DFT results

Crystal	System	Functional	Remark	Segregation energy from its most stable site in bulk Ru (negative if bound) [eV]
C interstitial at the asymmetric 64° (8 -9 1 12)/(3 2 -5 -18) grain boundary in hcp Ru	site ranked 78 of 106 from the most stable by a learned potential, 0.8 solute atoms per nm²	RPBE	not checked against measurements; it moved off that site as it relaxed	-0.56